Calculated properties

[r2SCAN] LiHf₂ZrOs₂Ir₃Al₂Si (Imm2): net magnetization = 0.00 μB per atom
[r2SCAN] K₂PdSb₂ (Cmcm): cell volume per atom = 33.0 Å3/atom
[r2SCAN] ScOs4Si2 (P42/mnm): E_compound − E_competing phases = 53 meV/atom
[r2SCAN] Fe₂Ga (P6₂22), (112̄1) surface: work function φ = 4.58 eV
[HSE06] Rb₂TlPt₃Ir₃B₇N₇Te₁₂ (P3) (remark: without spin-orbit coupling): computed bandgap = 0.43 eV
[r2SCAN] Li₂SbF₅ (Cm): net magnetization = 0.00 μB per atom
[r2SCAN] NdPt (Pnma): bulk elastic modulus = 101 GPa
[r²SCAN+U] V3As2O9 (P4bm): computed bandgap = 2.55 eV